DFT results

[r²SCAN] insoluble anhydrite (CaSO4), (001) surface plane, 14.0 Å thick film: electron affinity = 1.09 eV
[HSE06@PBE] stishovite (SiO2), (110) surface plane, 8.8 Å thick film: electron affinity = 3.44 eV [lab value: SiO2 (amorphous): electron affinity 0.9 eV (300 K, approximate)]